{"formula": "orthorhombic Al1 In4 P4 Sb1", "sg": "Imm2, #44", "xc": "DFT-HSE06", "volume [Å³/atom]": 26}
{"formula": "orthorhombic Au3 Mg8 Sn2", "sg": "Cmmm, #65", "case": "(110) surface, d_slab = 7.6 Å", "xc": "DFT-r2SCAN", "work function [eV]": 3.7}
{"formula": "trigonal Cd2 Hg1 S6 Zn3", "sg": "P3m1, #156", "case": "neutral mercury-on-zinc antisite defect (HgZn) (site 2 of 3), 36-atom host supercell", "xc": "DFT-r2SCAN", "mean outward shift of the defect site's first shell of neighbours [Å]": 0.183, "largest shift of a host atom [Å]": 0.206}
{"formula": "hexagonal Au2 Cu1 Sc3 Zn3", "sg": "P-62m, #189", "case": "(10-10) surface, d_slab = 12.2 Å", "xc": "r2SCAN+SOC", "work function [eV]": 3.7}
{"formula": "hexagonal Ir1 Rh1 Ta1", "sg": "P6_3/mmc, #194", "xc": "rMS-RPBEl", "remark": "doubtful: it includes the strain energy of another functional's geometry", "formation energy [eV/atom]": -0.5}
{"formula": "I2 Mg2 Se1", "case": "isolated sheet", "xc": "DFT-HSE06", "computed widest gap near the Fermi level [eV]": 3.502, "computed gap between filled and empty levels [eV]": 3.502}
{"formula": "clinoenstatite-type magnesium metagermanate", "case": "silicon-on-germanium substitution (SiGe), 1 out of 8", "xc": "DFT-PBEsol", "remark": "doubtful: the cell isn't fully relaxed", "substitution energy [eV]": -3.3}
{"formula": "monoclinic N2 S1 Te2 Y4", "sg": "C2/m, #12", "case": "(110) surface, d_slab = 11.1 Å", "xc": "HSEsol+SOC", "computed band gap [eV]": 2.2}
{"formula": "rhombohedral Al1 As4 Ga7 P4", "sg": "R3m, #160", "case": "cadmium-on-gallium substitution (CdGa) (site 2 of 7), 14.3% Cd-doped", "xc": "vdW-DF", "remark": "doubtful: the k-mesh, or the interpolation on it, may be too coarse", "net spin moment of the cell [μB]": 0.137, "largest spin moment on one atom [μB]": 0.096}
{"formula": "tetragonal Al4 Co1 Ru3", "sg": "I4/mmm, #139", "case": "(100) surface, d_slab = 6.2 Å", "xc": "DFT-PBEsol", "density of states within about 0.2 eV of the Fermi level [states/eV per atom]": 0.975, "spin polarisation near the Fermi level [%]": -17.95, "largest spin moment on one atom [μB]": 0.814}
{"formula": "monoclinic S1 Se3 Sn1 V1", "sg": "Pm, #6", "case": "isolated sheet, 2 ML", "xc": "HSE06+D3(BJ)", "net magnetic moment [μB/atom]": 0.2}
{"formula": "tetragonal B1 Ni1 Rh2 Sc1", "sg": "P4/mmm, #123", "case": "neutral nickel monovacancy (VNi), 30-atom host supercell", "xc": "SG4", "density of states within about 0.4 eV of the Fermi level [states/eV per atom]": 0.234}